Computed values

formula & system & method & remark & result \\
\hline
4H-SiC slab with a bare (11-20) face & Cl atom (in C2H6ClSi; bonded to Si, and to Si of the surface) of reacted SiMe3Cl (split into C2H6ClSi (on C and Si) and CH3 (on Si)), surface coverage 0.93 nm⁻² & r2SCAN+rVV10 & other products may be lower & Cl–Si bond length 2.20 Å; bond length between adsorbate Cl and surface Si 2.29 Å; vertical distance above the highest heavy atom of the adsorbate-free surface 1.8 Å \\
surface reaction N2O_ads → NO_ads + N_ads on Rh(111) with 6.0 × 10¹⁴ cm⁻² of preadsorbed Cl & periodic surface cell of 1.01 square nanometres & r2SCAN+rVV10//rev-vdW-DF2 & the same calculation in rev-vdW-DF2 missed its lab check on clean surfaces' barriers; the barrier may be too high, as the path starts above the reactants' lowest state; the slab's lower magnetic state isn't used & reaction barrier measured from the adsorbed reactant 0.73 eV; reverse barrier referenced to the products adsorbed separately 1.83 eV; apparent activation energy relative to the gas-phase reactant 0.08 eV; ETS(covered) − ETS(clean), both relative to the gas phase 0.71 eV \\